Compound & Space group & Case & Theory & Remark & Result & measured \\
\hline
Pt7SrBa2B2 & C2/m & neutral boron vacancy defect, 36-atom cell & r²SCAN & - & mean density of states in a window of roughly ±0.4 eV centred on EF 0.292 states/eV per atom & - \\
AlNb2C MAX phase & P6_3/mmc & palladium substituting for aluminum, 1 in 8 & r²SCAN & - & mean density of states in a window of roughly ±0.4 eV centred on EF 0.420 states/eV per atom & - \\
Rb6HgS4 & P63mc & N substituting for S (8-fold site), 1 in 16 & DFT-LDA & - & total magnetization of the cell 1 μB; max. atomic spin moment ms 0.911 μB & - \\
Ag2ClBr & Fmm2 & - & HSE & - & heat of formation -0.56 eV/atom & - \\
Zr2Se & P6_3/mmc & tellurium substituting for selenium, 1 in 8 & r2SCAN+D3(BJ)-ATM & - & mean density of states in a window of roughly ±0.4 eV centred on EF 0.545 states/eV per atom & - \\
Al4GaInAs6 & Cm & - & r²SCAN & - & direction-averaged hole mass mh (harmonic mean) 0.221 m₀; enthalpy of mixing ΔH_mix from the Imm2 end members InAl2As3 and GaAl2As3 3.656 meV per atom & - \\
CaOBr & C2/m & - & mBEEF & doubtful & direction-averaged hole mass mh (harmonic mean) 2.413 m₀ & - \\
In8P7As & Pmmm & neutral indium vacancy defect (site 3 of 4), 32-atom cell, from the pure elements & HSE & doubtful: it includes the strain energy of another functional's geometry & defect formation enthalpy ΔHf 2.46 eV & - \\
Nb2Ti2SrO6 & P4/mmm & neutral niobium vacancy defect, 33-atom cell, from the pure elements & r²SCAN & - & defect formation enthalpy ΔHf 2.04 eV & - \\
In6MgCa2 & - & (10-10) thin film, about 11 Å thick (on the ordered crystal's own axes) & optB88-vdW & - & computed bandgap energy 0.00 eV & - \\
ZnCd4Te5 & Cm & - & PET-MAD-S 1.6 (machine-learned potential) & - & bulk modulus B0 39 GPa & - \\
CrW4NbN6 & P-6m2 & neutral nitrogen vacancy defect (next to 6 W), 48-atom cell & OFR2 & not the ground state; doubtful: the cells may differ in a second way, such as a distortion that only some of them made, so their differences needn't come from the stated change & mean density of states in a window of roughly ±0.4 eV centred on EF 0.453 states/eV per atom; spin polarisation near the Fermi level 21.59 %; total magnetization of the cell 8.566 μB; max. atomic spin moment ms 2.075 μB & - \\
CuLaMgP2 & P3m1 & (11-20) slab, 6.2 Å film & GW (G0W0@r2SCAN) & - & computed bandgap energy 1.30 eV & - \\
Be2SnSiSb4 & I-4 & - & r²SCAN & doubtful: the gap is so narrow that the bands may be inverted & direction-averaged hole mass mh (harmonic mean) 0.151 m₀ & - \\
strontium dialuminate (SrAl4O7) & C2/c & vanadium substituting for strontium, 1 in 4 & PBEsol0 & - & computed widest gap in the density of states around EF 4.159 eV; computed energy gap between occupied and unoccupied states 4.159 eV; total magnetization of the cell 3 μB; max. atomic spin moment ms 2.506 μB & SrAl4O7 (C2/c): optical gap = 5.11 eV (powder, doped with 15% Dy3+, combustion synthesis, UV absorption) \\
HfSn4SSe9 & Cm & - & HSE06+D3 & - & computed bandgap energy 0.99 eV & - \\
Fe3As & Pm-3m & (111) slab, 4.1 Å film & GGA-PBEsol & - & surface energy 1.42 J m⁻² & - \\
Ta2CN & P-3m1 & fluorine substituting for nitrogen, 1 in 8 & r²SCAN & - & mean density of states in a window of roughly ±0.4 eV centred on EF 0.403 states/eV per atom & - \\
Al3Co2Si & Fd-3m & neutral interstitial carbon atom, 24-atom cell, from the pure elements & r2SCAN+rVV10 & - & defect formation enthalpy ΔHf 2.56 eV & - \\
TiHf2S2Se4 & P-3m1 & - & r²SCAN & - & mean density of states in a window of roughly ±0.4 eV centred on EF 0.212 states/eV per atom & - \\
Nb2ZrN & P4/nmm & - & MACE-MPA-0 (machine-learned potential) & - & heat of formation -0.85 eV/atom & - \\
Sc4Ge2O & I4/mmm & (100) slab, 10.3 Å film & r2SCAN+rVV10 & - & mean density of states in a window of roughly ±0.2 eV centred on EF 0.898 states/eV per atom & - \\
Sc2AsS & R-3m & lanthanum substituting for scandium, 1 in 14 & r²SCAN & - & energy of substitution 0.20 eV & - \\
Al4Pd5Ta & P4/mmm & - & PET-OMat-S (machine-learned potential) & - & cell volume per atom 14.9 Å3/atom & - \\